First-principles data

r²SCAN gives Ca8BiSb3O2 [Amm2] a mean distance from Bi to its 9 nearest neighbours of 3.323 Å.